At the r2SCAN meta-GGA level, PuRe2SiC (space group Cmcm) shows an electrons per atom (filled shells, Pu 6d) of 2.4, an electrons per atom (filled shells, Pu 5f) of 5.3, a band centre from the Fermi level (filled shells, Pu 5f) of -1.11 eV, an electrons per atom (filled shells, Re 5d) of 5.9, a band centre from the Fermi level (filled shells, Re 5d) of -3.43 eV and an electrons per atom (filled shells, Si 3p) of 2.8. According to r2SCAN meta-GGA, Y4MgPt (space group F-43m) has a volume of 27.8 Å³ per atom. At the r2SCAN meta-GGA level, ordered Hf0.5Ti0.5Ag (space group P4mm) shows a plasma frequency of 3.48 eV, a rms Fermi velocity of 3.76 ×10⁵ m/s, a resistivity times mean free path of 16.4 ×10⁻¹⁶ Ω m², a lowest plasma frequency of 3.01 eV, a highest plasma frequency of 3.69 eV and a resistivity times mean free path along best axis of 14.6 ×10⁻¹⁶ Ω m². According to r2SCAN meta-GGA, Zr2Ti3Ni2 (space group C2/m) has a shear modulus of 39.9 GPa, a Young's modulus of 109 GPa, a Poisson ratio of 0.36, a density of 6.19 g/cm³, a hydrostatic bulk modulus of 127 GPa and a universal anisotropy index of 1.8. At the r2SCAN+rVV10 shifted to the HSE06 gap level, C15H14FNO2 (space group C2) shows an onset of direct absorption at 1 per μm of 3.75 eV, a calculated onset above band gap of 0.21 eV, an onset of direct absorption at 10 per μm of 3.79 eV, a direct absorption at 589 nm of 0.00 per μm and an efficiency of an ideal solar cell 0.5 μm thick by direct absorption of 0.4 %. According to r2SCAN with spin–orbit coupling, Li2MnF5 (space group C2/c) has a magnetic anisotropy constant of 0.78 MJ/m³ and a magnetic anisotropy energy of 0.41 meV per magnetic atom. According to r2SCAN+rVV10, Cs2PtP2 (space group Cmcm) has a hole mass (along c) of 0.26 m_e, a hole mass (along a) of 12 m_e and a hole mass (along b) of 25 m_e. According to r2SCAN meta-GGA, TiNbGe (space group I4/mmm) has a quadrupole coupling size (Nb) of 21.7 MHz, a highest NQR line (Nb) of 3.48 MHz, a field gradient Vzz (Ge) of -3.65 ×10²¹ V/m², a field gradient's asymmetry (Ge) of 0.00, a quadrupole coupling size (Ge) of 17.3 MHz and a highest NQR line (Ge) of 2.88 MHz. According to r2SCAN meta-GGA, TaPdAu4 (space group C2/m) has a calculated band gap of 0.00 eV. At the r2SCAN with spin–orbit coupling level, (NH4)2HPO3·H2O (space group P21/c) shows a valence spin splitting of 0.00 meV, a valence spin splitting coefficient α of 0.00 eV Å, a conduction spin splitting of 0.00 meV and a conduction spin splitting coefficient α of 0.00 eV Å. At the r2SCAN meta-GGA level, Y8As4PSe3 (space group R-3m) (remark: metallic, and in good metals electrons carry most of the heat) shows a bulk over shear modulus of 1.48, a longitudinal sound speed of 5.37 km/s, a transverse sound speed of 3.20 km/s, a mean sound speed of 3.55 km/s, a Debye temperature of 365 K and a minimum lattice thermal conductivity of 0.78 W/(m K). According to r2SCAN meta-GGA, RbGaH2AsO4F3 (space group C2/c) has a mean electron effective mass of 0.56 electron masses. At the r2SCAN+U shifted to the HSE06 gap level, Cs2RbCrOF5 (space group Fmm2) shows a refractive index at long wavelengths of 1.59, an electronic permittivity of 2.52, a refractive index at 589 nm of 1.61, a birefringence at long wavelengths of 0.131, a birefringence at 589 nm of 0.142 and an onset of direct absorption at 1 per μm of 2.66 eV. According to HSE06 hybrid DFT, C6H3FeN2O5 (space group C2/c) has a calculated band gap of 2.15 eV. According to r2SCAN meta-GGA, NiCoVS4 (space group Imma) has a net magnetic moment of 0.22 μB per atom. At the r2SCAN meta-GGA level, AlSnF5 (space group Immm) shows a mean electron effective mass of 0.80 electron masses.